## B8 AlP, Te(P) center, substituted fraction x = 1/18
HSE06 hybrid DFT results
remark: doubtful: it includes the strain energy of another functional's geometry
substitution energy: 0.32 eV

## monoclinic PbCdS2 (C2/m, #12)
r2SCAN meta-GGA results
B0: 65 GPa

## cubic NbCrSrBaO6 (F-43m, #216)
r2SCAN meta-GGA results
remark: not the ground state
V/N: 12.7 Å³ per atom

## triclinic Cu3K2Ge5O14 (P-1, #2), Pb(Ge) center (site 3 of 3), substituted fraction x = 1/5
HSEsol results
calculated HOMO-LUMO energy gap ΔEHL: 2.423 eV
net spin magnetisation per cell: 2.994 μB
largest atomic spin magnetic moment: 0.721 μB

## rhombohedral Mn2InBiO6 (R3, #146), Fe(Mn) center (site 1 of 2), substituted fraction x = 1/8
GGA-PBEsol results
substitution energy: 1.36 eV

## MgGa2HfO6 (R3)
DD-PBE0 results
calculated largest gap near EF: 5.992 eV
calculated HOMO-LUMO energy gap ΔEHL: 5.992 eV

## tetragonal Nb5Se4 (I4/m, #87), (110)-oriented surface, 7.0 Å slab
r2SCAN+SOC results
remark: doubtful: it includes the strain energy of another functional's geometry
γ_surf: 0.73 J/m^2

## tetragonal AlNi2Ti2 (P4/mbm, #127)
BEEF-vdW results
electronic DOS in a window of about ±0.4 eV centered on the Fermi energy: 0.714 states/eV per atom

## monoclinic ordered InCl0.6I0.4 (C2/m, #12), (100)-oriented surface, 12.7 Å slab
HSE03 results
calculated VBM–CBM gap: 2.36 eV

## triclinic BiBr (P-1, #2), Ge(Bi) center (site 3 of 4), substituted fraction x = 1/16
r2SCAN+D3(BJ) results
net spin magnetisation per cell: 1 μB
largest atomic spin magnetic moment: 0.314 μB

## SnPbSe2, Se(Pb)× center in a sheet, 36 atoms/cell
r2SCAN+rVV10 results
remark: doubtful
ionisation energy: 5.95 eV

## CrPd8 (I4/mmm), (100) surface, 8.2 Å film
GGA-PBEsol results
remark: not the ground state
workfunction: 4.89 eV

## tetragonal CuRuCaSi2 (I-4m2, #119), (100)-oriented surface, 11.9 Å slab
PET-MAD-S 1.6 (machine-learned potential) results
γ_surf: 1.53 J/m^2

## monoclinic AlAg (C2/m, #12), O(i)× center, 24-atom simulation cell, Ag-rich chemical potentials
GGA-PBEsol results
E_f: -3.56 eV

## Cu3VSe2Te2 (Cmm2), neutral Cu vacancy (site 1 of 2), 32-atom cell, from the pure elements
HSE06 hybrid DFT results
remark: doubtful: it includes the strain energy of another functional's geometry
E_f: 1.39 eV

## CrSeI (P21/m)
r2SCAN+rVV10 results
formation energy from the elements: -0.86 eV atom⁻¹

## tetragonal Y3Si2 (P4/mbm, #127), V(Y)× center (6-fold site), 30-atom simulation cell, Y-rich chemical potentials
DFT-LDA results
E_f: 3.30 eV

## CuB2C8N8, 2D slab
r2SCAN meta-GGA results
electron affinity: 7.42 eV

## orthorhombic In3Cd3Pd2 (Amm2, #38)
PET-OMat-S (machine-learned potential) results
B0: 61 GPa

## triclinic Y6As2Sb3Bi (P-1, #2), Sn(Sb) center (site 2 of 2), substituted fraction x = 1/12
r2SCAN meta-GGA results
electronic DOS in a window of about ±0.4 eV centered on the Fermi energy: 0.168 states/eV per atom

## orthorhombic CuLa3 (Pnma, #62), K(La) center (15-fold site), substituted fraction x = 1/24
GGA-PBEsol results
electronic DOS in a window of about ±0.4 eV centered on the Fermi energy: 1.306 states/eV per atom

## orthorhombic Au2TaNbZr (Cmcm, #63)
GGA-PBEsol results
V/N: 18.0 Å³ per atom

## monoclinic Pt7CaSr2Si2 (C2/m, #12), K(Sr) center, substituted fraction x = 1/6
HSE06 hybrid DFT results
electronic DOS in a window of about ±0.4 eV centered on the Fermi energy: 0.268 states/eV per atom

## ScIr2Ga4 (R-3m), Si substituting for Ga (10-fold site), 1 in 16
r2SCAN meta-GGA results
electronic DOS in a window of about ±0.4 eV centered on the Fermi energy: 0.398 states/eV per atom